| formula | case | method | remark | result |
|---|---|---|---|---|
| hydroxylated w-ZnO(0001) with a bridging OH coverage of 5.6 nm⁻² | Sn atom (in ClHOSn; bonded to O and Cl, and to 2 O of the surface) of the adsorbed product of the step O-SnCl3* + H2O → O-SnCl2(OH)* + HCl (earlier: SnCl4 binds at O-H and loses Cl as HCl), at a coverage of 0.92/nm² | r2SCAN ΔSCF on r2SCAN+rVV10 geometries | not checked against measurements; the slab has an unscreened polarization field; the product may have lower forms; less sure, as electrons probably drifted into a level that the hole pulls down | Sn 3d5/2 CLS relative to Sn coordinated to 4 Cl in an isolated SnCl4 molecule -4.98 eV; core-hole screening part of the Sn 3d5/2 CLS relative to Sn coordinated to 4 Cl in an isolated SnCl4 molecule -1.19 eV |
| reaction Mo(C6H6)2* + O* → Mo(C6H6)* + cyclo[CH(O)CHCHCHCHCH]* on Mo(321) | - | rev-vdW-DF2 | this method missed its lab check; an adsorbate's ring lies on the surface, and has nearly left its metal; the barrier may be far too high, as the path may not begin at the reactant's lowest pose; only an estimate, as no saddle converged | E_TS − E_IS, with the reactants adsorbed separately as the initial state 2.51 eV |